Formula & Space group & System & Method & Remark & WF [eV] \\
\hline
BaInPdSn₂(100) & I4mm & 7.3 Å thick film & HISS & - & 3.75 \\
FeLiO₃(100) & Pnna & 9.5 Å thick film & PBEsol & not the ground state & 6.53 \\